We ran MACE-MPA-0 (machine-learned potential) on the point defect Bi_Cd in CdAl₂S₄ in I4₁/amd, tetragonal (1 out of 4) and found that its energy of substitution is 2.12 eV.